With r²SCAN, we obtain for NaCu<sub>3</sub>F<sub>7</sub> in C2/c an average electron effective mass of 5.90 m0.